DFT results

Ca4Pd3Ga intermetallic (Pmm2) by DFT (r2SCAN) -> average Bader volume per Ca atom 15.3 Å3, average Bader volume per Pd atom 33.9 Å3, average Bader volume per Ga atom 31.2 Å3
RbK2ZnH5 (rubidium potassium zinc hydride) (I4/mcm) by DFT (r2SCAN) -> average Bader volume per Rb atom 28.5 Å3, average Bader volume per K atom 22.1 Å3, average Bader volume per Zn atom 17.4 Å3, average Bader volume per H atom 14.3 Å3
MoO2 (molybdenum oxide) (R3m) by r²SCAN+U+rVV10 -> average Bader volume per Mo atom 10.0 Å3, average Bader volume per O atom 11.8 Å3
SrPd2In2 intermetallic (P4/nmm) by DFT (r2SCAN) -> average Bader volume per Sr atom 20.1 Å3, average Bader volume per Pd atom 25.7 Å3, average Bader volume per In atom 23.0 Å3